According to r2SCAN meta-GGA, triclinic Ni13As2 (space group P-1, No. 2) has a plasma frequency of 3.19 eV, a rms Fermi velocity of 1.97 ×10⁵ m/s, a resistivity times mean free path of 12.8 ×10⁻¹⁶ Ω m², a lowest plasma frequency of 2.92 eV, a highest plasma frequency of 3.63 eV and a resistivity times mean free path along best axis of 10.3 ×10⁻¹⁶ Ω m².
According to r2SCAN meta-GGA, SrRh3Si2 (space group Imma) has a plasma frequency of 4.08 eV, a rms Fermi velocity of 5.61 ×10⁵ m/s, a resistivity times mean free path of 17.7 ×10⁻¹⁶ Ω m², a lowest plasma frequency of 2.11 eV, a highest plasma frequency of 6.27 eV and a resistivity times mean free path along best axis of 8.01 ×10⁻¹⁶ Ω m².
At the r2SCAN meta-GGA level, tetragonal Zr4PdAl (space group I422, No. 97) shows a plasma frequency of 2.46 eV, a rms Fermi velocity of 2.04 ×10⁵ m/s, a resistivity times mean free path of 19.5 ×10⁻¹⁶ Ω m², a lowest plasma frequency of 2.03 eV, a highest plasma frequency of 3.14 eV and a resistivity times mean free path along best axis of 13.9 ×10⁻¹⁶ Ω m².
At the r2SCAN meta-GGA level, hexagonal ordered Ba0.5Sr0.5Pt2Sn (space group P-6m2, No. 187) shows a plasma frequency of 5.66 eV, a rms Fermi velocity of 8.21 ×10⁵ m/s, a resistivity times mean free path of 13.9 ×10⁻¹⁶ Ω m², a lowest plasma frequency of 1.63 eV, a highest plasma frequency of 6.83 eV and a resistivity times mean free path along best axis of 9.66 ×10⁻¹⁶ Ω m².
According to r2SCAN meta-GGA, tetragonal TiPd (space group P4/mmm, No. 123) has a plasma frequency of 5.36 eV, a rms Fermi velocity of 4.53 ×10⁵ m/s, a resistivity times mean free path of 8.08 ×10⁻¹⁶ Ω m², a lowest plasma frequency of 5.02 eV, a highest plasma frequency of 5.99 eV and a resistivity times mean free path along best axis of 6.87 ×10⁻¹⁶ Ω m².
At the r2SCAN meta-GGA level, Pd3PtIn4 (space group R-3m) shows a plasma frequency of 7.48 eV, a rms Fermi velocity of 11.0 ×10⁵ m/s, a resistivity times mean free path of 9.83 ×10⁻¹⁶ Ω m², a lowest plasma frequency of 7.14 eV, a highest plasma frequency of 7.64 eV and a resistivity times mean free path along best axis of 9.48 ×10⁻¹⁶ Ω m².
At the r2SCAN meta-GGA level, tetragonal Nb4WGe3 (space group I4/mcm, No. 140) shows a plasma frequency of 3.16 eV, a rms Fermi velocity of 3.20 ×10⁵ m/s, a resistivity times mean free path of 17.4 ×10⁻¹⁶ Ω m², a lowest plasma frequency of 2.89 eV, a highest plasma frequency of 3.63 eV and a resistivity times mean free path along best axis of 12.9 ×10⁻¹⁶ Ω m².
According to r2SCAN meta-GGA, monoclinic Ca2AuSn2 (space group C2/m, No. 12) has a plasma frequency of 3.26 eV, a rms Fermi velocity of 6.15 ×10⁵ m/s, a resistivity times mean free path of 29.5 ×10⁻¹⁶ Ω m², a lowest plasma frequency of 2.51 eV, a highest plasma frequency of 3.99 eV and a resistivity times mean free path along best axis of 20.1 ×10⁻¹⁶ Ω m².
According to r2SCAN meta-GGA, tetragonal Ta5Fe4Ru (space group P4/mmm, No. 123) has a plasma frequency of 4.23 eV, a rms Fermi velocity of 4.18 ×10⁵ m/s, a resistivity times mean free path of 12.2 ×10⁻¹⁶ Ω m², a lowest plasma frequency of 3.27 eV, a highest plasma frequency of 4.64 eV and a resistivity times mean free path along best axis of 10.2 ×10⁻¹⁶ Ω m².
At the r2SCAN meta-GGA level, NaPdH3 (space group Pm-3m) shows a plasma frequency of 6.88 eV, a rms Fermi velocity of 12.0 ×10⁵ m/s and a resistivity times mean free path of 12.6 ×10⁻¹⁶ Ω m².
At the r2SCAN meta-GGA level, orthorhombic PuFe2GeC (space group Cmcm, No. 63) shows a plasma frequency of 1.63 eV, a rms Fermi velocity of 1.24 ×10⁵ m/s, a resistivity times mean free path of 26.3 ×10⁻¹⁶ Ω m², a lowest plasma frequency of 0.80 eV, a highest plasma frequency of 2.03 eV and a resistivity times mean free path along best axis of 19.1 ×10⁻¹⁶ Ω m².
At the r2SCAN meta-GGA level, tetragonal Ca2MgRh5B2 (space group P4/mbm, No. 127) shows a plasma frequency of 4.20 eV, a rms Fermi velocity of 5.48 ×10⁵ m/s, a resistivity times mean free path of 16.5 ×10⁻¹⁶ Ω m², a lowest plasma frequency of 2.75 eV, a highest plasma frequency of 6.15 eV and a resistivity times mean free path along best axis of 8.14 ×10⁻¹⁶ Ω m².
At the r2SCAN meta-GGA level, tetragonal Y5Pd2Bi (space group I4/mcm, No. 140) shows a plasma frequency of 1.85 eV, a rms Fermi velocity of 2.23 ×10⁵ m/s, a resistivity times mean free path of 34.6 ×10⁻¹⁶ Ω m², a lowest plasma frequency of 1.82 eV, a highest plasma frequency of 1.92 eV and a resistivity times mean free path along best axis of 32.4 ×10⁻¹⁶ Ω m².
At the r2SCAN+rVV10 level, trigonal CuNb2Te4 (space group P3m1, No. 156) shows a plasma frequency of 2.12 eV, a rms Fermi velocity of 2.98 ×10⁵ m/s, a resistivity times mean free path of 34.1 ×10⁻¹⁶ Ω m², a lowest plasma frequency of 0.86 eV, a highest plasma frequency of 2.52 eV and a resistivity times mean free path along best axis of 24.0 ×10⁻¹⁶ Ω m².
According to r2SCAN meta-GGA, tetragonal Zr2MoPd (space group P4/mmm, No. 123) has a plasma frequency of 4.25 eV, a rms Fermi velocity of 4.56 ×10⁵ m/s, a resistivity times mean free path of 13.9 ×10⁻¹⁶ Ω m², a lowest plasma frequency of 4.07 eV, a highest plasma frequency of 4.34 eV and a resistivity times mean free path along best axis of 12.7 ×10⁻¹⁶ Ω m².
According to r2SCAN meta-GGA, CaRuRhSi2 (space group I-4m2) has a plasma frequency of 4.05 eV, a rms Fermi velocity of 4.72 ×10⁵ m/s, a resistivity times mean free path of 15.0 ×10⁻¹⁶ Ω m², a lowest plasma frequency of 3.70 eV, a highest plasma frequency of 4.67 eV and a resistivity times mean free path along best axis of 11.1 ×10⁻¹⁶ Ω m².
At the r2SCAN meta-GGA level, monoclinic LaNi3ZnAl (space group P2/m, No. 10) shows a plasma frequency of 4.30 eV, a rms Fermi velocity of 4.16 ×10⁵ m/s, a resistivity times mean free path of 11.8 ×10⁻¹⁶ Ω m², a lowest plasma frequency of 4.11 eV, a highest plasma frequency of 4.41 eV and a resistivity times mean free path along best axis of 11.1 ×10⁻¹⁶ Ω m².
At the r2SCAN meta-GGA level, monoclinic La2PtAu (space group P2_1/m, No. 11) shows a plasma frequency of 4.51 eV, a rms Fermi velocity of 5.22 ×10⁵ m/s, a resistivity times mean free path of 13.3 ×10⁻¹⁶ Ω m², a lowest plasma frequency of 4.16 eV, a highest plasma frequency of 4.86 eV and a resistivity times mean free path along best axis of 11.7 ×10⁻¹⁶ Ω m².
According to r2SCAN meta-GGA, La6PdGa3 (space group Pnnm) has a plasma frequency of 1.76 eV, a rms Fermi velocity of 2.04 ×10⁵ m/s, a resistivity times mean free path of 34.9 ×10⁻¹⁶ Ω m², a lowest plasma frequency of 1.58 eV, a highest plasma frequency of 1.85 eV and a resistivity times mean free path along best axis of 32.2 ×10⁻¹⁶ Ω m².
At the r2SCAN meta-GGA level, monoclinic CrMnZn2 (space group Pm, No. 6) shows a plasma frequency of 3.68 eV, a rms Fermi velocity of 4.29 ×10⁵ m/s, a resistivity times mean free path of 16.7 ×10⁻¹⁶ Ω m², a lowest plasma frequency of 2.83 eV, a highest plasma frequency of 4.77 eV and a resistivity times mean free path along best axis of 10.2 ×10⁻¹⁶ Ω m².
At the r2SCAN meta-GGA level, cubic Co4AlS8 (space group F-43m, No. 216) shows a plasma frequency of 1.07 eV, a rms Fermi velocity of 1.04 ×10⁵ m/s, a resistivity times mean free path of 49.5 ×10⁻¹⁶ Ω m² and a spin polarisation of current of -95 %.
According to r2SCAN meta-GGA, Fe2AlGe (space group Pm-3m) has a plasma frequency of 3.04 eV, a rms Fermi velocity of 3.37 ×10⁵ m/s, a resistivity times mean free path of 19.5 ×10⁻¹⁶ Ω m² and a spin polarisation of current of -55 %.
According to r2SCAN meta-GGA, hexagonal Mg3PdPt2In3 (space group P-62m, No. 189) has a plasma frequency of 5.23 eV, a rms Fermi velocity of 8.32 ×10⁵ m/s, a resistivity times mean free path of 16.1 ×10⁻¹⁶ Ω m², a lowest plasma frequency of 4.56 eV, a highest plasma frequency of 5.54 eV and a resistivity times mean free path along best axis of 15.3 ×10⁻¹⁶ Ω m².
According to r2SCAN meta-GGA, tetragonal Ni2Cu7Zn3 (space group I4/mmm, No. 139) has a plasma frequency of 6.70 eV, a rms Fermi velocity of 7.36 ×10⁵ m/s, a resistivity times mean free path of 8.51 ×10⁻¹⁶ Ω m², a lowest plasma frequency of 6.29 eV, a highest plasma frequency of 6.89 eV and a resistivity times mean free path along best axis of 8.23 ×10⁻¹⁶ Ω m².
At the r2SCAN meta-GGA level, tetragonal V3WMo4 (space group P4/mmm, No. 123) shows a plasma frequency of 7.27 eV, a rms Fermi velocity of 7.62 ×10⁵ m/s, a resistivity times mean free path of 7.49 ×10⁻¹⁶ Ω m², a lowest plasma frequency of 7.11 eV, a highest plasma frequency of 7.56 eV and a resistivity times mean free path along best axis of 6.94 ×10⁻¹⁶ Ω m².
At the r2SCAN meta-GGA level, tetragonal Y4NiAg3 (space group P4/mmm, No. 123) shows a plasma frequency of 4.99 eV, a rms Fermi velocity of 5.77 ×10⁵ m/s, a resistivity times mean free path of 11.8 ×10⁻¹⁶ Ω m², a lowest plasma frequency of 4.96 eV, a highest plasma frequency of 5.00 eV and a resistivity times mean free path along best axis of 11.4 ×10⁻¹⁶ Ω m².
According to r2SCAN meta-GGA, tetragonal ZrAl3 has a plasma frequency of 4.45 eV, a rms Fermi velocity of 7.44 ×10⁵ m/s, a resistivity times mean free path of 19.3 ×10⁻¹⁶ Ω m², a lowest plasma frequency of 3.52 eV, a highest plasma frequency of 4.85 eV and a resistivity times mean free path along best axis of 16.3 ×10⁻¹⁶ Ω m².
At the r2SCAN meta-GGA level, rhombohedral NbV2W2 (space group R-3m, No. 166) shows a plasma frequency of 5.53 eV, a rms Fermi velocity of 3.99 ×10⁵ m/s, a resistivity times mean free path of 7.35 ×10⁻¹⁶ Ω m², a lowest plasma frequency of 5.44 eV, a highest plasma frequency of 5.57 eV and a resistivity times mean free path along best axis of 7.22 ×10⁻¹⁶ Ω m².
At the r2SCAN meta-GGA level, rhombohedral ordered Ba0.5Ca0.5MgAg2 (space group R-3m, No. 166) shows a plasma frequency of 5.03 eV, a rms Fermi velocity of 7.24 ×10⁵ m/s, a resistivity times mean free path of 15.2 ×10⁻¹⁶ Ω m², a lowest plasma frequency of 2.95 eV, a highest plasma frequency of 5.80 eV and a resistivity times mean free path along best axis of 11.8 ×10⁻¹⁶ Ω m².
At the r2SCAN meta-GGA level, orthorhombic Y2PdCuAl4 (space group Amm2, No. 38) shows a plasma frequency of 3.28 eV, a rms Fermi velocity of 5.54 ×10⁵ m/s, a resistivity times mean free path of 26.3 ×10⁻¹⁶ Ω m², a lowest plasma frequency of 2.27 eV, a highest plasma frequency of 3.92 eV and a resistivity times mean free path along best axis of 18.5 ×10⁻¹⁶ Ω m².
According to r2SCAN meta-GGA, FeRhIr (space group P3m1) has a plasma frequency of 5.56 eV, a rms Fermi velocity of 3.62 ×10⁵ m/s, a resistivity times mean free path of 6.91 ×10⁻¹⁶ Ω m², a lowest plasma frequency of 2.95 eV, a highest plasma frequency of 6.48 eV and a resistivity times mean free path along best axis of 5.34 ×10⁻¹⁶ Ω m².
At the r2SCAN meta-GGA level, Ca3Cd2In (space group Cmmm) shows a plasma frequency of 5.66 eV, a rms Fermi velocity of 7.91 ×10⁵ m/s, a resistivity times mean free path of 12.9 ×10⁻¹⁶ Ω m², a lowest plasma frequency of 5.56 eV, a highest plasma frequency of 5.74 eV and a resistivity times mean free path along best axis of 12.2 ×10⁻¹⁶ Ω m².